HSE06 predicts that Zr on Mg's site in Mg3CdTe4 (P-43m) (an ordered alloy) has a nearest-neighbor Zr-Te distance (charge state +2) of 2.76 Å, a Δr(Zr) from the lattice site, q = +2 of 0.01 Å, a nearest-neighbor Zr-Te distance (charge state +1) of 2.83 Å, a Δr(Zr) from the lattice site, q = +1 of 0.01 Å, a nearest-neighbor Zr-Te distance (charge state 0) of 2.86 Å and a Δr(Zr) from the lattice site, q = 0 of 0.00 Å.